{"formula": "SnCs3Sb3", "sg": "Cm, #8", "xc": "HSE06", "theoretical band gap [eV]": 0.22}
{"formula": "BeCsP", "sg": "C2/m, #12", "xc": "r2SCAN+rVV10 shifted to the HSE06 gap", "long-wavelength limit of the optical refractive index n_∞": 2.36, "electronic dielectric constant": 5.58, "refractive index at 589 nm": 2.59, "optical birefringence (λ → ∞)": 0.373, "refractive-index anisotropy at 589 nm": 0.574, "direct absorption onset at α = 1 μm⁻¹ [eV]": 2.80}